First-principles data

r²SCAN gives GaRbCs2O3 (C2/m) a mean Bader charge on cesium atoms of 0.80 e, a mean Bader charge on rubidium atoms of 0.83 e, a mean Bader charge on gallium atoms of 1.78 e and a mean Bader charge on oxygen atoms of -1.40 e. r²SCAN gives Cu6GaSn (Pmm2) a mean Bader charge on copper atoms of -0.08 e, a mean Bader charge on gallium atoms of 0.21 e and a mean Bader charge on tin atoms of 0.26 e. r²SCAN predicts that Cs2Rb2P2O7 (C2/m) has a mean Bader charge on cesium atoms of 0.88 e, a mean Bader charge on rubidium atoms of 0.89 e, a mean Bader charge on phosphorus atoms of 3.84 e and a mean Bader charge on oxygen atoms of -1.60 e. r²SCAN predicts that Ba2Mg5Zn12 (R-3m) has a mean Bader charge on barium atoms of 1.14 e, a mean Bader charge on magnesium atoms of 1.41 e and a mean Bader charge on zinc atoms of -0.77 e. r²SCAN gives EuPdH3 (Pm-3m) a mean Bader charge on europium atoms of 1.43 e, a mean Bader charge on palladium atoms of -0.34 e and a mean Bader charge on hydrogen atoms of -0.37 e. r²SCAN predicts that Zn4Rh5Nb (P4/mmm) has a mean Bader charge on niobium atoms of 1.38 e, a mean Bader charge on rhodium atoms of -0.62 e and a mean Bader charge on zinc atoms of 0.44 e. r²SCAN predicts that NiY2Ge (P21/m) has a mean Bader charge on yttrium atoms of 1.59 e, a mean Bader charge on nickel atoms of -1.45 e and a mean Bader charge on germanium atoms of -1.73 e. r²SCAN predicts that alpha-LiUO2(PO4) (P-1) has a mean Bader charge on lithium atoms of 0.92 e, a mean Bader charge on uranium atoms of 3.11 e, a mean Bader charge on phosphorus atoms of 3.88 e and a mean Bader charge on oxygen atoms of -1.32 e. r²SCAN gives Au3MgGe (P-1) a mean Bader charge on magnesium atoms of 1.64 e, a mean Bader charge on gold atoms of -0.66 e and a mean Bader charge on germanium atoms of 0.32 e. r²SCAN gives Zr2NbPt (P4/mmm) a mean Bader charge on zirconium atoms of 1.18 e, a mean Bader charge on niobium atoms of -0.58 e and a mean Bader charge on platinum atoms of -1.78 e. r²SCAN predicts that IrRuLa4 (C2/c) has a mean Bader charge on lanthanum atoms of 0.98 e, a mean Bader charge on ruthenium atoms of -1.86 e and a mean Bader charge on iridium atoms of -2.07 e. r²SCAN gives Sn4Zn3PtSr2 (P-4m2) a mean Bader charge on strontium atoms of 1.41 e, a mean Bader charge on platinum atoms of -1.24 e, a mean Bader charge on zinc atoms of -0.15 e and a mean Bader charge on tin atoms of -0.28 e. r2SCAN+rVV10 predicts that Bi3Ca9N2 (P-3m1) has a mean Bader charge on calcium atoms of 1.30 e, a mean Bader charge on bismuth atoms of -2.22 e and a mean Bader charge on nitrogen atoms of -2.05 e. r²SCAN predicts that CuPtRhTi (Pmmm) has a mean Bader charge on titanium atoms of 1.59 e, a mean Bader charge on rhodium atoms of -0.63 e, a mean Bader charge on platinum atoms of -1.04 e and a mean Bader charge on copper atoms of 0.08 e. r2SCAN+rVV10 gives PdMnO6 (P1) a mean Bader charge on manganese atoms of 2.03 e, a mean Bader charge on palladium atoms of 1.59 e and a mean Bader charge on oxygen atoms of -0.60 e. r²SCAN predicts that Ga3Pd2Y2 (C2/m) has a mean Bader charge on yttrium atoms of 1.64 e, a mean Bader charge on palladium atoms of -1.22 e and a mean Bader charge on gallium atoms of -0.28 e. r²SCAN predicts that Cu3MgSr2Sb4 (P-4m2) has a mean Bader charge on strontium atoms of 1.43 e, a mean Bader charge on magnesium atoms of 1.57 e, a mean Bader charge on copper atoms of -0.14 e and a mean Bader charge on antimony atoms of -1.00 e. r²SCAN gives Ga2In2IrCa (Pmma) a mean Bader charge on calcium atoms of 1.37 e, a mean Bader charge on iridium atoms of -1.51 e, a mean Bader charge on indium atoms of -0.05 e and a mean Bader charge on gallium atoms of 0.11 e. r²SCAN predicts that FeCoIr3 (R3m) has a mean Bader charge on iron atoms of 0.59 e, a mean Bader charge on cobalt atoms of 0.43 e and a mean Bader charge on iridium atoms of -0.34 e. r2SCAN+rVV10 predicts that AcCeNa2Te4 (P2/m) has a mean Bader charge on sodium atoms of 0.86 e, a mean Bader charge on cerium atoms of 1.72 e, a mean Bader charge on actinium atoms of 1.90 e and a mean Bader charge on tellurium atoms of -1.33 e. r²SCAN gives Pd15Sn4Te (P4/mmm) a mean Bader charge on palladium atoms of -0.25 e, a mean Bader charge on tin atoms of 0.87 e and a mean Bader charge on tellurium atoms of 0.30 e. r2SCAN+U predicts that Mn3GeO4 (Pmn21) has a mean Bader charge on manganese atoms of 1.43 e, a mean Bader charge on germanium atoms of 1.25 e and a mean Bader charge on oxygen atoms of -1.38 e. r2SCAN+rVV10 predicts that C17H19NO3 (P21) has a mean Bader charge on carbon atoms of 0.17 e, a mean Bader charge on hydrogen atoms of 0.11 e, a mean Bader charge on oxygen atoms of -1.20 e and a mean Bader charge on nitrogen atoms of -1.32 e. r²SCAN predicts that LaAs2P3 (P21/m) has a mean Bader charge on lanthanum atoms of 1.74 e, a mean Bader charge on arsenic atoms of -0.43 e and a mean Bader charge on phosphorus atoms of -0.29 e.